Calculated properties

Tl₂Ce₂NpS₆ [C2/m] was studied in r2SCAN+rVV10, where its effective mass of electrons along the crystallographic b axis equals 9.5 m_0, its effective mass mn* for electrons 2° away from the a axis equals 12 m_0 and its electron effective mass at 2° from the normal to the ab plane equals 26 m_0.

SrNi₂S₃ [P4₁2₁2] was studied in r2SCAN, where its mean Bader effective charge QB of Sr equals 1.56 e, its mean Bader effective charge QB of Ni equals 0.50 e and its mean Bader effective charge QB of S equals -0.86 e.

Ba₂Mg₄Sn₃Bi [P4̄m2] was studied in r2SCAN, where its volume per atom equals 30.0 Å³/atom.

Within r2SCAN, Zr₅Ga₃S [P6₃/mcm] is found to have an ε2^inter(0.5 eV) of 55, an ε2^inter(0.75 eV) of 32, an ε2^inter(1 eV) of 25, an ε2^inter(1.25 eV) of 25, an ε2^inter(1.5 eV) of 25 and an ε2^inter(2 eV) of 20.

Within r2SCAN, the 151Eu Mössbauer resonance in Eu₂Pd₂In [C2/c] is found to have a Eu isomer shift δ (vs. EuF₃) of -6.5 mm/s, a Eu quadrupole interaction eQV_zz of 11.08 mm/s, a Vzz at the Eu nucleus of 8.82 ×10²¹ V/m² and an electric field gradient asymmetry η at the europium nucleus of 0.94.

Within r2SCAN, CrRu₃ [P6₃/mmc] is found to have a Drude plasma frequency of 5.02 eV, a vF,rms of 4.05 ×10⁵ m/s, a ρλ of 9.34 ×10⁻¹⁶ Ω m², a lowest plasma frequency ωp of 4.64 eV, a maximum Drude plasma frequency of 5.70 eV and a best-axis ρλ of 6.90 ×10⁻¹⁶ Ω m².

Within r2SCAN, Y2PSe [Pmmn] is found to have a Vzz at the P nucleus of 1.42 ×10²¹ V/m², an electric field gradient asymmetry η at the phosphorus nucleus of 0.30, a Vzz at the Se nucleus of -1.81 ×10²¹ V/m² and an electric field gradient asymmetry η at the selenium nucleus of 0.27.

Within HSE06, AlS [C2/m] is found to have a calculated E_gap of 2.10 eV.

Within r2SCAN, WPd₆Zn [P4/mmm] is found to have an ε2^inter(0.5 eV) of 32, an ε2^inter(0.75 eV) of 51, an ε2^inter(1 eV) of 68, an ε2^inter(1.25 eV) of 51, an ε2^inter(1.5 eV) of 37 and an ε2^inter(2 eV) of 40.

Within r2SCAN+rVV10, Cs₆H₂ClF₃ [C2/m] is found to have a volume per atom of 30.4 Å³/atom.

Within r2SCAN, Sc₂Pt₃Si₅ [Ibam] is found to have a reflectivity at 450 nm of 49 %, a reflectivity at 550 nm of 49 %, a reflectivity at 633 nm of 51 % and a reflectivity at 650 nm of 51 %.

Within r2SCAN shifted to the HSE06 gap, alpha-Zn₂P₂O₇ is found to have a photon energy hν at the 1 per micron onset of direct absorption of 6.92 eV, a calculated absorption onset energy minus bandgap of 0.98 eV, a photon energy hν at the 10 per micron onset of direct absorption of 8.02 eV, an α_direct at λ = 589 nm of 0.00 per μm and an ideal solar conversion efficiency of a 0.5 micron thick PV cell without phonon-assisted absorption of 0.0 %.